According to DFT-r2SCAN, Ag4Ga3 (Cm) has an atomic volume of 17.1 Å3/atom.

At the LAK level, the (010) surface of PbHfO3 (P21/m) (10.3 Å film) (remark: doubtful: it includes the strain energy of another functional's geometry) shows an E$_{surf}$ of 0.79 J/m2.

According to DFT-PBEsol, the (0001) surface plane of La-Y compound LaY$_{4}$ (R$\bar{3}$m) (14.4-Å-thick slab) has a work function φ of 3.28 eV.

At the DFT-r2SCAN level, a neutral O vacancy ($\mathrm{V_{O}}$) (4-fold site) in cesium diuranate (C2/m) (33-atom simulation cell) shows a computed largest eigenvalue gap in the neighborhood of the Fermi level of 1.309 eV and a computed energy separation between the highest filled and lowest empty states of 0.083 eV.

At the DFT-HSE06 level, the (001) surface plane of Ti-Ga compound TiGa (I4$_{1}$/amd) (19.2-Å-thick slab) (remark: doubtful: it includes the strain energy of another functional's geometry) shows an E$_{surf}$ of 1.48 J/m2.

According to DFT-PBEsol, cadmium mercury selenide (CdHg$_{2}$Se$_{3}$) (Cmc2$_{1}$) (remark: doubtful: two programs disagree under PBEsol) has an atomic volume of 28.8 Å3/atom.

At the HSE12 level, the Mn-Bi compound Mn$_{2}$Bi$_{3}$ (R$\bar{3}$c) shows a computed energy band gap of 0.00 eV.

At the DFT-PBEsol level, a C substitutional on Se ($\mathrm{C_{Se}}$) in pyrite-type palladium diselenide (1 of 16 replaced) shows an electronic density of states near the Fermi level (within about 0.4 eV) of 0.530 states/eV per atom.

According to PBEsol+DMFT, an Ag substitutional on Fe ($\mathrm{Ag_{Fe}}$) in iron indium selenide (I$\bar{4}$2m) (1 of 5 replaced) has a max. long-lived d moment (PM state) of 3.383 μB and a largest instantaneous d-shell magnetic moment of 3.454 μB.

At the DFT-r2SCAN level, the (010) surface plane of Sr-Ga compound Sr$_{3}$Ga$_{4}$ (Immm) (7.1-Å-thick slab) shows an electronic density of states near the Fermi level (within about 0.2 eV) of 0.681 states/eV per atom.

According to DFT-PBEsol, V6CoRh (Pm-3) has an atomic volume of 12.6 Å3/atom.

At the DFT-HSE06 level, Hf substituting for Ta (next to 4 Ir and 4 Mo) in Ta4Mo3Ir (Pmmm) (12.5% Hf) (remark: doubtful: the average over energy may be far from the value at the Fermi level itself, and can even change the other way) shows an electronic density of states near the Fermi level (within about 0.4 eV) of 0.459 states/eV per atom.

According to r2SCAN+D4, a Cl substitutional on O ($\mathrm{Cl_{O}}$) in a sheet of Sr$_{2}$ZnO$_{2}$I$_{2}$ (1 of 8 replaced) (remark: doubtful) has a work function φ of 3.02 eV.

According to DFT-r2SCAN, a neutral Mg antisite on the In site ($\mathrm{Mg_{In}}$) in Mg-La-Au-In compound Mg$_{3}$La$_{3}$AuIn$_{2}$ (P31m) (27-atom simulation cell) has an avg. 1NN radial relaxation around the defect (+ outward, − inward) of 0.043 Å and a displacement d$_{max}$ of the most displaced host atom of 0.047 Å.

At the HSE06+D3(BJ) level, an atomically thin sheet of titanium monotelluride (P4/nmm) (3 layers thick) shows an electronic density of states near the Fermi level (within about 0.2 eV) of 0.461 states/eV per atom.

According to PET-OMAD-S (machine-learned potential), the (100) surface plane of Pd-Zn-In compound Pd$_{2}$ZnIn$_{2}$ (P4/mbm) (10.3-Å-thick slab) has an E$_{surf}$ of 1.38 J/m2.

At the DFT-PBEsol level, sodium aurate (P2$_{1}$/m) shows a computed largest eigenvalue gap in the neighborhood of the Fermi level of 1.037 eV and a computed energy separation between the highest filled and lowest empty states of 1.037 eV.

At the DFT-PBEsol level, a Te substitutional on S ($\mathrm{Te_{S}}$) in La$_{2}$SeS (P4/mmm) (1 of 8 replaced) shows a substitutional energy of 1.38 eV.

According to LDA (VWN), the (110) surface of ScNi5Al4 (P4/mmm) (6.1 Å film) has a computed energy band gap of 0.00 eV.

According to HSEsol, the (101) surface plane of VMo$_{4}$GeSi$_{2}$ (I4/mcm) (6.5-Å-thick slab) has a computed energy band gap of 0.00 eV.

According to DFT-r2SCAN, a Na substitutional on Cu ($\mathrm{Na_{Cu}}$) in Ti-Cu-Al compound TiCu$_{2}$Al (Fm$\bar{3}$m) (1 of 16 replaced) has a lattice parameter along the a axis of 6.020 Å, an avg. dopant–NN distance (8 neighbors) of 2.699 Å and a per-atom volume change ΔV/V$_{0}$ of 1.996 %.

At the DFT-r2SCAN level, a neutral Tm vacancy ($\mathrm{V_{Tm}}$) in cubic Laves phase TmIr$_{2}$ (supercell of 24 atoms, under iridium-rich conditions) (remark: doubtful: the cells may be in different spin or electronic states, so their differences needn't come from the stated change) shows a defect formation energy of -0.83 eV.

At the DFT-r2SCAN level, a W substitutional on Mg ($\mathrm{W_{Mg}}$) in chalcopyrite magnesium germanium phosphide (doped with 12.5% tungsten) shows a lattice parameter along the a axis of 5.682 Å, a cell length c of 10.84 Å, an avg. dopant–NN distance (4 neighbors) of 2.339 Å and a per-atom volume change ΔV/V$_{0}$ of -0.574 %.

At the MS-B86bl level, a Ga substitutional on C ($\mathrm{Ga_{C}}$) (site 2 of 2) in Si$_{7}$C (Cm) (1 of 4 replaced) shows an electronic density of states near the Fermi level (within about 0.4 eV) of 0.139 states/eV per atom.

At the DFT-PBEsol level, ZnHfN2 (Fdd2) (remark: doubtful: it relaxed to a cell whose proportions differ from the given one's by over 8%) shows an atomic volume of 13.3 Å3/atom.

According to r2SCAN+SOC, the (100) surface plane of Hf-Nb-Sn compound HfNbSn (I4/mmm) (8.0-Å-thick slab) has an electronic density of states near the Fermi level (within about 0.2 eV) of 1.107 states/eV per atom.

According to DFT-PBEsol, silver mercury fluoride (AgHgF$_{6}$) (P$\bar{1}$) has an electronic density of states near the Fermi level (within about 0.4 eV) of 0.254 states/eV per atom.

At the r2SCAN+D3(BJ)+SOC level, the (101) surface plane of Rh-Pd-Zn compound Rh$_{2}$PdZn$_{3}$ (P4/mmm) (11.3-Å-thick slab) (remark: doubtful: it includes the strain energy of another functional's geometry) shows an E$_{surf}$ of 2.45 J/m2.

At the DFT-PBEsol level, a neutral Ni vacancy ($\mathrm{V_{Ni}}$) in Fe-Pt-Ni compound FePt$_{4}$Ni$_{4}$ (I4/mmm) (27-atom simulation cell) shows an electronic density of states near the Fermi level (within about 0.4 eV) of 1.135 states/eV per atom, a spin polarization ratio near the Fermi energy of -21.85 %, a total magnetic moment per cell of 19.76 μB and a largest single-site spin moment (m$_{max}$) of 3.042 μB.

According to DFT-r2SCAN, Na$_{2}$LaSbTeS$_{3}$ (Pm) has a theoretical density of 4.160 g/cm3, a mean nearest-neighbour distance of 2.819 Å, a lattice parameter along the a axis of 7.322 Å, a lattice constant b of 4.198 Å, a cell length c of 7.393 Å and an angle β between the conventional lattice vectors a and c of 111.3 °.

According to TM, Pb substituting for As in MgPd7Sb2As2 (C2/m) (1 in 8) has an electronic density of states near the Fermi level (within about 0.4 eV) of 0.458 states/eV per atom.

According to DFT-PBEsol, the (11-20) surface of CoNiCu2 (P-6m2) (4.9 Å film) has an electronic density of states near the Fermi level (within about 0.2 eV) of 1.065 states/eV per atom, a spin polarization ratio near the Fermi energy of -67.20 % and a largest single-site spin moment (m$_{max}$) of 1.834 μB.